Computed values

monoclinic TaNb₃Co₆Cu₂ (Cm) by r2SCAN meta-GGA → average DOS within approximately ±0.4 eV of the Fermi level 1.201 states/eV per atom